First-principles data

Formula & Symmetry & experiment & Method & Result \\
\hline
triclinic PdSe4S2Br2 & No. 2 & - & r²SCAN+rVV10 & hole effective mass at 6° from the normal to the ac plane 1.3 m_0; hole mass along an axis tilted 25° from [101] 2.7 m_0; hole mass along an axis tilted 11° from [10−1] 5.6 m_0 \\
orthorhombic Rb2KCo2F7 & No. 44 & - & r²SCAN+U & hole effective mass along the c axis 17 m_0; effective mass of holes in the a direction 18 m_0 \\
hexagonal CmBr2 & No. 194 & - & r²SCAN+rVV10 & m_h (∥ ab) 0.45 m_0 \\
orthorhombic NaLiPo & No. 62 & - & r²SCAN+rVV10 & effective mass of holes in the a direction 0.32 m_0; hole effective mass along the c axis 1.2 m_0; hole effective mass along [010] 2.9 m_0 \\
orthorhombic Ba2PtH6 & No. 64 & - & DFT-r2SCAN & hole effective mass along the c axis 0.38 m_0; hole effective mass along [010] 0.39 m_0; effective mass of holes in the a direction 37 m_0 \\
AgBi2SbS6 & R3 & - & r²SCAN+rVV10 & m_h (∥ ab) 0.84 m_0; hole effective mass along the c axis 1.9 m_0 \\
orthorhombic PbAl2S4 & No. 66 & - & DFT-r2SCAN & hole effective mass along the c axis 0.61 m_0; hole effective mass along [010] 1.7 m_0; effective mass of holes in the a direction 2.4 m_0 \\
monoclinic Cu2In2Te3S & No. 5 & - & r²SCAN+rVV10 & m_h at 20° to [100] 0.47 m_0; hole effective mass along [010] 0.66 m_0; effective mass of holes at 20° to the ab-plane normal 1.0 m_0 \\
zircon-type HfSiO4 & - & - & DFT-r2SCAN & m_h (∥ ab) 1.9 m_0; hole effective mass along the c axis 6.1 m_0 \\
tetragonal C12H36Cl2MoP4 & No. 121 & - & r²SCAN+rVV10 & hole effective mass along the c axis 36 m_0 \\
monoclinic CsNaAgBr3 & No. 11 & - & r²SCAN+rVV10 & hole effective mass along [010] 2.2 m_0; hole mass along an axis tilted 3° from [101] 3.8 m_0; hole mass along an axis tilted 2° from [10−1] 33 m_0 \\
triclinic Zn7Mo6O24 & No. 2 & - & r²SCAN+U & hole mass m_h at 6° off the b-axis 7.3 m_0; m_h at 17° to [100] 22 m_0 \\
trigonal HgAsP & No. 156 & - & r²SCAN+rVV10 & m_h (∥ ab) 4.4 m_0; hole effective mass along the c axis 0.12 m_0 \\
Rb3La3US8 & R-3m & - & r²SCAN+rVV10 & m_h (∥ ab) 2.2 m_0 \\
triclinic C16H8N2 & No. 2 & - & r²SCAN+rVV10 & m_h at 5° to [100] 2.4 m_0; hole mass along an axis tilted 7° from [011] 5.2 m_0; hole mass along an axis tilted 8° from [11−1] 7.1 m_0 \\
rhombohedral MgSi(BO3)2 & No. 148 & - & DFT-r2SCAN & m_h (∥ ab) 1.8 m_0; hole effective mass along the c axis 3.5 m_0 \\
rhombohedral ZnSe & No. 160 & ZnSe (phase not stated): hole mass 0.6 m_e (300 K, zincblende and wurtzite not distinguished); ZnSe (zincblende, F-43m): hole mass 0.6 m_e (300 K) & DFT-r2SCAN & m_h (∥ ab) 0.83 m_0; hole effective mass along the c axis 1.4 m_0 \\
orthorhombic GaAlSe3 & No. 36 & - & r²SCAN+rVV10 & hole effective mass along [010] 0.63 m_0; effective mass of holes in the a direction 1.4 m_0; hole effective mass along the c axis 2.0 m_0 \\
trigonal Ac2O2S & No. 164 & - & DFT-r2SCAN & m_h (∥ ab) 2.5 m_0; hole effective mass along the c axis 2.9 m_0 \\
tetragonal K2OsBr6 & No. 139 & - & r²SCAN+rVV10 & m_h (∥ ab) 1.3 m_0 \\
triclinic NaUO2(AsO4) & No. 2 & - & DFT-r2SCAN & hole effective mass along [010] 3.6 m_0; valence-band hole effective mass at an angle of 9° to the reciprocal axis a* 6.7 m_0 \\
Rb2RhBr2F4 & I4/mmm & - & DFT-r2SCAN & m_h (∥ ab) 3.4 m_0; hole effective mass along the c axis 1.8 m_0 \\
Zr2(PO4)2(SeO4) & Cc & - & DFT-r2SCAN & hole effective mass along the c axis 2.5 m_0; hole effective mass along [010] 18 m_0 \\
rhombohedral Na2LiIrBr6 & No. 146 & - & r²SCAN+rVV10 & m_h (∥ ab) 3.6 m_0; hole effective mass along the c axis 4.1 m_0 \\